Task: estimate the r²SCAN+rVV10 result for tetragonal Ta₂Ni(110)/β′-TaRu(110).
Answer: work of separation 5.60 J/m², shortest distance across 2.47 Å and contact potential -0.76 eV

Task: estimate the r²SCAN+rVV10 result for rutile RuO₂(100)/scheelite-type CaZnF₄(001) (remark: this method failed a lab check: work of separation).
Answer: work of separation 1.48 J/m²

Q: What does r²SCAN with HSE06 band edges give for Zr₂Rh on 3C-SiC(110) (remark: this method failed its lab check)?
A: The electron barrier is 0.60 eV and the hole barrier is 1.62 eV.

Task: estimate the r²SCAN+rVV10 result for cubic LaN(100)/cubic BaO(100).
Answer: work of separation 1.37 J/m², shortest distance across 2.57 Å and interface dipole 1.19 eV